DFT results

Calculations on cubic Hf3InRu4 (space group Im-3m) with DFT-r2SCAN yield a ΔHf of -0.71 eV/atom.
Calculations on triclinic BiHg8 (space group P-1) with DFT (LDA) yield a ΔHf of 0.01 eV/atom.
Calculations on tetragonal LiN4Ti4 (space group I4/m) with r2SCAN+rVV10 yield a ΔHf of -1.73 eV/atom.
With DFT-r2SCAN, we obtain for tetragonal AgAu3Ba8O16Sr2 (space group P-4m2) a ΔHf of -2.08 eV/atom.
Calculations on cubic O24Pb8Ti7W (space group Pm-3m) with DFT-HSE06 yield a ΔHf of -2.22 eV/atom.
Calculations on 4H-zinc sulphide with DFT-r2SCAN yield a ΔHf of -0.98 eV/atom. When ZnS (sphalerite, F-43m) is measured, the formation enthalpy is -205.18 kJ/mol (298 K).
Calculations on La2NCl (space group R-3m) with DFT-r2SCAN yield a ΔHf of -1.85 eV/atom.
With DFT-r2SCAN, we obtain for tetragonal AgAlSe4Sn (space group I-4) a ΔHf of -0.60 eV/atom.
With r2SCAN+rVV10, we obtain for monoclinic In36OsSe18Te17 (space group Cm) a ΔHf of -0.45 eV/atom.
Calculations on tetragonal Ag3Cd2In3Se8 (space group P-4) with r2SCAN+rVV10 yield a ΔHf of -0.55 eV/atom.
Calculations on Pd4Sn3 (space group I4/mmm) with DFT-r2SCAN yield a ΔHf of -0.39 eV/atom.
Calculations on MgSiF6 (space group R-3) with r2SCAN+rVV10 yield a ΔHf of -3.65 eV/atom.
With r2SCAN+rVV10, we obtain for AsS2 (space group P21) a ΔHf of -0.12 eV/atom.
With DFT-r2SCAN, we obtain for orthorhombic Ca2Li3 (space group Fdd2) a ΔHf of 0.00 eV/atom.
Calculations on orthorhombic SSc3Te2 (space group Immm) with DFT-r2SCAN yield a ΔHf of -1.53 eV/atom.
With DFT-r2SCAN, we obtain for tetragonal GaNi2S3 (space group I-4m2) a ΔHf of -0.54 eV/atom.